{"compound": "Cu16PbSi7Te32Zn8", "space_group": "P-42m", "method": "HSEsol", "cell volume per atom [A^3/atom]": 26.5}
{"compound": "Li2GdAlO4", "space_group": "I-42m", "method": "HSE06", "cell volume per atom [A^3/atom]": 10.4}
{"compound": "Ni3Pd13", "space_group": "Amm2", "method": "r2SCAN", "cell volume per atom [A^3/atom]": 14.3}
{"compound": "ilmenite-type LiO3Ta", "space_group": "R-3", "method": "r2SCAN", "formation energy per atom [eV/atom]": -2.89, "measured": "LiO3Ta (hexagonal, R3c): formation enthalpy = -1419.2 kJ/mol (298 K)"}